DFT results

crystal	symmetry	system	method	remark	A_iso(¹¹¹Cd) [MHz]	b(¹¹¹Cd) [A∥ = a + 2b] [MHz]
wurtzite GaN	P63mc	Cd on Ga's site next to In on Ga's site, charge +1, spin 1, about C1 symmetry, nucleus: Cd with 4 N at 2.11 to 2.20 Å, part of the defect, 2.19 Å from the atom with the most spin	PBEsol on HSE06 geometries	the isotropic part lacks core polarization	120	9.54